Crystal & Space group & Case & Theory & Remark & in-plane normal stress in the [010] direction at the highest stress (tensile positive, compressive negative) [GPa] & in-plane normal stress σ ⊥ [010] at σ_max (+ for tension) [GPa] & Shortest Nb–Al bond length at peak stress among bonds present in the unstrained crystal [Å] & Length of the longest original Nb–Al bond at the stress maximum [Å] & Shortest interatomic distance d(Al–Al) at the highest stress for pairs that were neighbours before straining [Å] & Maximum Al-Al distance at maximum stress among pairs that are neighbors at zero strain [Å] \\
\hline
niobium trialuminide (NbAl3) & I4/mmm & D0₂₂ structure, uniaxial strain normal to (100), lateral dimensions fixed & r²SCAN & past the first instability in r2SCAN & 12.3 & 4.60 & 2.84 & 3.23 & 2.91 & 3.17 \\